{"compound": "Ti(NMe2)4 adsorbed on Si(111), with one CH3 on each top Si atom", "system": "coverage 0.87 per nm², intact", "method": "r2SCAN+rVV10", "d_min(H_ads···H_surf), nonbonded [Å]": 2.26, "largest Ti-N bond length change, adsorbed minus free molecule [Å]": -0.014}